KCuZrS3 (Cmcm), +2% biaxial strain in the (100) plane, other dimensions held by CHGNet 0.3.0 (machine-learned potential) → ΔE vs. the undeformed cell 3.960 meV atom⁻¹, direction-averaged in-plane stress σ_ip (positive for tension) 1.312 GPa